Calculated properties

[DFT (r2SCAN)] rhombohedral bismuth (No. 166), Nb_Bi, 1 in 32: mean distance from the doped site to its 6 nearest neighbours = 3.000 Å, change in volume per atom = -3.956 %
[DFT (r2SCAN)] Cr₂CoGaO₆ (No. 146), Ge_Co, 1 in 4: mean distance from the doped site to its 6 nearest neighbours = 1.924 Å
[DFT (r2SCAN)] Ba₃ScPb₂O₉ (No. 164), Cd_Pb, 1 in 4 (remark: doubtful): mean distance from the doped site to its 6 nearest neighbours = 2.129 Å
[DFT (r2SCAN)] InMnF₃ (No. 2), Bi_Mn, 1 in 6 (remark: not the ground state): mean distance from the doped site to its 6 nearest neighbours = 2.588 Å, change in volume per atom = 3.407 %
[DFT (PBEsol)] Au₅Sb₃ (No. 25), Pb_Sb (site 1 of 3), 1 in 12: mean distance from the doped site to its 6 nearest neighbours = 3.007 Å, change in volume per atom = -0.608 %
[r2SCAN+rVV10] galena (PbS) (Fm-3m), Sb substituting for S, 6.25% Sb (remark: doubtful: the k-mesh, or the interpolation on it, may be too coarse): mean distance from the doped site to its 6 nearest neighbours = 3.042 Å
[DFT (r2SCAN)] cubic perovskite STO, As_Ti, 1 in 8 (remark: doubtful: the cell's symmetry or starting geometry may have kept it from a lower structure): mean distance from the doped site to its 6 nearest neighbours = 1.849 Å
[DFT (r2SCAN)] Zr₃Ti₂NbN₆ (No. 156), vanadium atom occupying a niobium lattice site, 1 in 4 (remark: doubtful: the cells may differ in a second way, such as a distortion that only some of them made, so their differences needn't come from the stated change): mean distance from the doped site to its 6 nearest neighbours = 2.181 Å